Simulation summary

Formula; Space group; System; Theory; Voronoi atomic spin population ρ [electrons]
4H-SiC; P63mc; defect pair of B incorporated on the Si sublattice and Mg incorporated on the Si sublattice, 4H polytype, charge -2, spin 1/2, on the quasi-cubic site of Si and the quasi-cubic site of Si, about C1 symmetry, nucleus: Si with 4 C at 1.87 to 1.90 Å, 1.87 Å from the atom with the most spin; DD-PBE0 on HSE06 geometries; 0.007